Computed values

At the r2SCAN (VASP) level, interstitial Cu at the (3,1) single Shockley stacking fault on the (0001) plane of hexagonal SiC (space group #186) (4H polytype, Zhdanov numbers counted towards the Si face, charge +1, relative to its lowest site in the bulk on the polar fault's lower-energy side) (remark: not checked against measurements; uncertain by about 0.005 eV from the potential step across the fault) shows a site energy (12.3 Å from the fault's middle towards the anion face, beside 4 C) of 0.001 eV, a site energy (12.3 Å from the fault's middle towards the cation face, beside 4 Si and 6 C) of 1.621 eV, a site energy (12.9 Å from the fault's middle towards the anion face, beside 4 Si and 6 C) of 1.612 eV and a site energy (14.8 Å from the fault's middle towards the anion face, beside 3 C) of 0.321 eV.